Calculated properties

| crystal | space group | system | functional | remark | surface formation energy [J/m2] |
|---|---|---|---|---|---|
| trigonal RaAs₂O₆(101̄1) surface | P3̄1m | 10.4 Å thick film | PET-MAD-S 1.6 (machine-learned potential) | - | 0.6 |
| tetragonal TaNbC₂(101) surface | I4₁/amd | 8.0 Å thick film | optB88-vdW | doubtful: it includes the strain energy of another functional's geometry | 2.6 |
| monoclinic Pb₄CdTe₅(100) surface | C2/m | 11.6 Å thick film | DFT-PBEsol | - | 0.5 |
| CaMg4La5 | P4/mmm | (110) surface, 8.3 Å film | DFT-PBEsol | - | 0.8 |
| Pt2Cu | Pnma | (001) surface, 16.2 Å film | DFT-PBEsol | - | 2.0 |
| In3Al2P3Sb2 | Cm | (010) surface, 8.4 Å film | PBEsol+D3(BJ) | doubtful: it includes the strain energy of another functional's geometry | 0.8 |
| tetragonal CaIrSn₃(100) surface | I4mm | 9.5 Å thick film | DFT-HSE06 | doubtful: it includes the strain energy of another functional's geometry | 0.7 |
| monoclinic CoSe₂(100) surface | C2/m | 8.8 Å thick film | DFT-HSE06 | doubtful: it includes the strain energy of another functional's geometry | 0.8 |
| tetragonal TaAuAg(110) surface | P4/nmm | 6.0 Å thick film | DFT-PBEsol | - | 1.9 |
| cubic VWMoRu(110) surface | F4̄3m | 6.5 Å thick film | r2SCAN+SOC | - | 3.0 |
| BeCdSSe | P3m1 | (11-20) surface, 5.7 Å film | r2SCAN+rVV10 | doubtful: it includes the strain energy of another functional's geometry | 0.3 |
| orthorhombic Ga₃NPSb(100) surface | Imm2 | 3.7 Å thick film | DFT-r2SCAN | - | 0.4 |
| tetragonal Rh₂ZnIn₅(001) surface | P4₂/m | 7.1 Å thick film | PET-OMAD-S (machine-learned potential) | - | 1.3 |
| Cu2InGaSe2Te2 | C2 | (100) surface, 14.7 Å film | DFT-r2SCAN | - | 0.6 |
| cubic TaMn₂Si(110) surface | Fm3̄m | 6.2 Å thick film | DFT-PBEsol | - | 2.7 |
| orthorhombic TaWMo₂(010) surface | Immm | 4.5 Å thick film | DFT-HSE06 | doubtful: it includes the strain energy of another functional's geometry | 3.2 |